Computed values

With PBE, we obtain for Au₃InGa₂C₃ (P-62m) (remark: doubtful: it includes the strain energy of another functional's geometry) a ΔEf of 0.58 eV per atom.
With PBEsol, we obtain for Mn₃Fe₃Ga₂ (Amm2) (+3% biaxial strain in the (010) plane) a volume per atom of 11.8 A^3/atom.
With r2SCAN, we obtain for ordered Hf₀.₅Ti₀.₅Si₀.₅Ge₀.₅ (Pm) (remark: doubtful: it includes the strain energy of another functional's geometry) a ΔEf of -0.70 eV per atom.
Calculations on Ge₂SnN₄ (Pm) with PET-OMat-S (machine-learned potential) yield a Debye temperature ΘD from the average sound velocity of 441.0 K.
Calculations on ordered Ba₀.₅Sr₀.₅O (P4/mmm) (at 6 GPa) with PET-OMAD-S (machine-learned potential) yield a volume per atom of 17.8 A^3/atom.
Calculations on InGa₂P₃ (R3) with mBJ yield a computed lowest direct bandgap of 1.940 eV.
Calculations on LiCaP (P-62m) with AM05 yield a Debye temperature ΘD from the average sound velocity of 532.7 K.
With vdW-DF-C09, we obtain for ordered Sn₀.₅Ge₀.₅S (P1) a hole conductivity effective mass (directional harmonic mean) of 0.311 m0 and a relative energy E_rel (reference: Pmn21 ordering) of -1.376 meV atom⁻¹.
Calculations on PtTi (Pm-3m) (on the lattice of NiTi) with WC yield an electronic DOS in a window of about ±0.2 eV centered on the Fermi energy of 1.219 states/eV per atom and an avg. Fermi velocity vF of 4.601 10⁵ m/s.
Calculations on rutile SnO₂ with HSE06@PBE yield a computed lowest direct bandgap of 2.346 eV. As measured, it has a band gap of 3.6 eV (n-type).
Calculations on ordered InGa₀.₅Al₀.₅O₃ (P-6m2) (-2.25% biaxial strain in the (0001) plane, other dimensions held) with PBE+D3 yield an electron effective mass of 0.26 m0.
Calculations on ordered Sn₀.₁₂₅Si₀.₈₇₅C (P3m1) with PBE yield a lowest Γ-point phonon frequency excluding acoustic modes (imaginary reported as negative) of 78.93 cm⁻¹, a direction-averaged optical dielectric constant of 7.488, a directionally averaged long-wavelength refractive index of 2.736 and a birefringence Δn (ne − no) of 0.090.
Calculations on a freestanding sheet of BN (+0.8% biaxial strain in its plane) with r2SCAN yield an ionization potential (IP) of 6.07 eV.
With PBE+D3, we obtain for elpasolite K₂NaAlF₆ (-0.75% biaxial strain in the (111) plane) a computed band gap of 6.96 eV.
With PBEsol, we obtain for η2-AlCu (+1% biaxial strain in the (001) plane) an electronic DOS in a window of about ±0.2 eV centered on the Fermi energy of 0.204 states/eV per atom, an E_strained − E_unstrained of 1.770 meV atom⁻¹ and an avg. in-plane stress (+ = tension) of 2.211 GPa.
With PBE, we obtain for CaLaFe₂O₆ (Fm-3m) a second-order elastic constant C44 of 91.06 GPa, a max. atomic spin moment ms of 2.584 μ_B, a Poisson's ratio (Hill) of 0.278, an aggregate compressional wave velocity VP of 6.993 km s⁻¹, an isotropic aggregate VS of 3.881 km s⁻¹ and a Debye temperature ΘD from the average sound velocity of 576.1 K.